* a-InGaZnO<sub>4</sub>, In atom (neighbours O at 2.08, 2.11, 2.12, 2.19 and 2.27 Å; nearest metal Ga at 2.93 Å; 5.14 Å from the defect) at an O vacancy (charge +1; the missing O was bonded to 1 In, 2 Ga and 1 Zn; nearest metals Ga at 2.0 Å, In at 2.4 Å, Ga at 2.5 Å, Ga at 2.8 Å and Zn at 2.9 Å): HSE06 on r²SCAN geometries (remark: a learned potential made the glass; it may ionize in a larger cell; this form is never the stable one in HSE06) N<sub>s</sub>↑ − N<sub>s</sub>↓ in the atom's PAW sphere 0.004 electrons, p contribution to the atom's net spin in its projector augmented-wave (PAW) sphere 0.003 electrons, l = 2 spin population in the atom's PAW augmentation sphere 0.001 electrons
* amorphous phase of In-Ga-Zn-O with 2:1:2 cation stoichiometry, In atom (neighbours O at 2.09, 2.11, 2.13, 2.16 and 2.19 Å; nearest metal Zn at 3.03 Å; 4.77 Å from the defect) at an O vacancy (charge +1; the missing O was bonded to 2 Ga and 1 Zn; nearest metals Ga at 1.7 Å, Zn at 2.0 Å, Ga at 2.3 Å, Zn at 3.0 Å and In at 3.1 Å): r2SCAN (remark: a learned potential made the glass; it may ionize in a larger cell; this form is never the stable one in HSE06) N<sub>s</sub>↑ − N<sub>s</sub>↓ in the atom's PAW sphere 0.007 electrons, p contribution to the atom's net spin in its projector augmented-wave (PAW) sphere 0.003 electrons, l = 2 spin population in the atom's PAW augmentation sphere 0.001 electrons
* amorphous In-Ga-Zn oxide (In:Ga:Zn = 1:3:6), H atom (neighbours Zn at 1.70 Å (which has 3 O), Zn at 1.71 Å (3 O); nearest O at 2.73 and 2.79 Å) at an O vacancy holding one H (charge 0; as H on metal; the missing O was bonded to 4 Zn; nearest metals Zn at 2.0 Å, Zn at 2.0 Å, Zn at 2.0 Å, Zn at 2.2 Å and Zn at 3.2 Å): r2SCAN (remark: a learned potential made the glass; it may ionize in a larger cell; this form is never the stable one in HSE06) N<sub>s</sub>↑ − N<sub>s</sub>↓ in the atom's PAW sphere 0.028 electrons
* amorphous In-Zn oxide (In:Zn = 1:1), Zn atom (neighbours O at 1.97, 2.02 and 2.03 Å; nearest metal Zn at 2.79 Å; 1.73 Å from the defect) with the most spin in its sphere at an O vacancy (charge +1; the missing O was bonded to 1 In and 2 Zn; nearest metals Zn at 1.7 Å, Zn at 2.0 Å, In at 2.4 Å, In at 3.4 Å and Zn at 3.6 Å): HSE06 on r²SCAN geometries (remark: a learned potential made the glass; the structure isn't a minimum in HSE06; it may ionize in a larger cell; this form is never the stable one in HSE06) N<sub>s</sub>↑ − N<sub>s</sub>↓ in the atom's PAW sphere 0.090 electrons, p contribution to the atom's net spin in its projector augmented-wave (PAW) sphere 0.064 electrons, l = 2 spin population in the atom's PAW augmentation sphere -0.003 electrons
* amorphous In-Ga-Zn oxide (In:Ga:Zn = 4:1:1), In atom (neighbours O at 2.07, 2.11, 2.12 and 2.29 Å; H at 2.40 Å; nearest metal Zn at 2.90 Å; 1.94 Å from the defect) at an O vacancy holding one H (charge 0; as H on metal; the missing O was bonded to 2 In, 1 Ga and 1 Zn; nearest metals Zn at 1.9 Å, In at 1.9 Å, Zn at 2.7 Å, In at 2.7 Å and In at 3.5 Å): HSE06 on r²SCAN geometries (remark: a learned potential made the glass; it may ionize in a larger cell; this form is never the stable one in HSE06) N<sub>s</sub>↑ − N<sub>s</sub>↓ in the atom's PAW sphere 0.062 electrons, p contribution to the atom's net spin in its projector augmented-wave (PAW) sphere 0.044 electrons, l = 2 spin population in the atom's PAW augmentation sphere 0.012 electrons
* amorphous Ga2O3, O atom (neighbours Ga at 1.93 Å (which has 5 O), Ga at 1.97 Å (4 O), Ga at 1.99 Å (5 O); 2.79 Å from the defect) at an O vacancy (charge +1; the missing O was bonded to 3 Ga; nearest metals Ga at 1.7 Å, Ga at 1.9 Å, Ga at 2.5 Å, Ga at 3.0 Å and Ga at 3.5 Å): HSE06 on r²SCAN geometries (remark: a learned potential made the glass; this form is never the stable one in HSE06) N<sub>s</sub>↑ − N<sub>s</sub>↓ in the atom's PAW sphere 0.006 electrons, p contribution to the atom's net spin in its projector augmented-wave (PAW) sphere 0.051 electrons
* amorphous phase of In-Ga-Zn-O with 3:2:1 cation stoichiometry, H atom (no metal; nearest O at 2.77 and 2.83 Å; H at 0.766 Å) at an O vacancy holding two H (charge +1; as H2; the missing O was bonded to 2 In, 1 Ga and 1 Zn; nearest metals Ga at 2.0 Å, Zn at 2.6 Å, In at 2.8 Å, In at 3.1 Å and In at 3.6 Å): r2SCAN (remark: a learned potential made the glass; it may ionize in a larger cell; this form is never the stable one in HSE06) N<sub>s</sub>↑ − N<sub>s</sub>↓ in the atom's PAW sphere -0.006 electrons
* non-crystalline Ga-Zn oxide of metal composition Ga:Zn = 1:5, Zn atom (neighbours O at 1.95, 2.00, 2.01 and 2.02 Å; nearest metal Ga at 2.84 Å; 4.79 Å from the defect) at an O vacancy (charge +1; the missing O was bonded to 1 Ga and 2 Zn; nearest metals Ga at 1.7 Å, Zn at 1.9 Å, Zn at 2.3 Å, Zn at 3.3 Å and Zn at 3.6 Å): LAK on r²SCAN geometries (remark: a learned potential made the glass; the structure isn't a minimum in HSE06; this form is never the stable one in HSE06) N<sub>s</sub>↑ − N<sub>s</sub>↓ in the atom's PAW sphere 0.002 electrons, p contribution to the atom's net spin in its projector augmented-wave (PAW) sphere 0.002 electrons, l = 2 spin population in the atom's PAW augmentation sphere 0.002 electrons
* amorphous Ga-Zn oxide (Ga:Zn = 1:2), Zn atom (neighbours O at 1.89, 1.95 and 1.96 Å; nearest metal Ga at 2.94 Å; 3.89 Å from the defect) at an O vacancy (charge +1; the missing O was bonded to 1 Ga and 3 Zn; nearest metals Ga at 1.9 Å, Zn at 2.2 Å, Zn at 2.3 Å, Zn at 2.5 Å and Zn at 3.5 Å): r2SCAN (remark: a learned potential made the glass; it may ionize in a larger cell; this form is never the stable one in HSE06) N<sub>s</sub>↑ − N<sub>s</sub>↓ in the atom's PAW sphere 0.006 electrons, p contribution to the atom's net spin in its projector augmented-wave (PAW) sphere 0.002 electrons, l = 2 spin population in the atom's PAW augmentation sphere 0.000 electrons
* amorphous phase of In-Ga-Zn-O with 2:3:1 cation stoichiometry, O atom (neighbours Ga at 1.85 Å (which has 5 O), Zn at 2.01 Å (5 O), In at 2.20 Å (5 O), In at 2.26 Å (6 O); 2.84 Å from the defect) at an O vacancy (charge +1; the missing O was bonded to 2 In and 2 Ga; nearest metals Ga at 1.9 Å, In at 2.0 Å, In at 2.6 Å, Ga at 2.7 Å and Zn at 3.0 Å): HSE06 on r²SCAN geometries (remark: a learned potential made the glass; this form is never the stable one in HSE06) N<sub>s</sub>↑ − N<sub>s</sub>↓ in the atom's PAW sphere 0.006 electrons, p contribution to the atom's net spin in its projector augmented-wave (PAW) sphere 0.055 electrons
* amorphous phase of In-Ga-Zn-O with 2:1:1 cation stoichiometry, Ga atom (neighbours O at 1.85, 1.89, 2.01 and 2.16 Å; nearest metal In at 3.00 Å; 1.78 Å from the defect) with the most spin in its sphere at an O vacancy (charge +1; the missing O was bonded to 1 In, 1 Ga and 1 Zn; nearest metals Ga at 1.8 Å, In at 2.3 Å, Zn at 2.6 Å, Ga at 3.4 Å and Zn at 3.5 Å): r2SCAN (remark: a learned potential made the glass; it may ionize in a larger cell; this form is never the stable one in HSE06) N<sub>s</sub>↑ − N<sub>s</sub>↓ in the atom's PAW sphere 0.093 electrons, p contribution to the atom's net spin in its projector augmented-wave (PAW) sphere 0.082 electrons, l = 2 spin population in the atom's PAW augmentation sphere 0.003 electrons
* non-crystalline In-Ga oxide of metal composition In:Ga = 1:5, In atom (neighbours O at 2.05, 2.10, 2.12, 2.18 and 2.27 Å; nearest metal Ga at 3.00 Å; 4.24 Å from the defect) at an O vacancy (charge +1; the missing O was bonded to 3 Ga; nearest metals Ga at 1.8 Å, Ga at 2.2 Å, Ga at 2.4 Å, Ga at 3.4 Å and Ga at 3.5 Å): r2SCAN (remark: a learned potential made the glass; this form is never the stable one in HSE06) N<sub>s</sub>↑ − N<sub>s</sub>↓ in the atom's PAW sphere -0.001 electrons, p contribution to the atom's net spin in its projector augmented-wave (PAW) sphere 0.000 electrons, l = 2 spin population in the atom's PAW augmentation sphere 0.000 electrons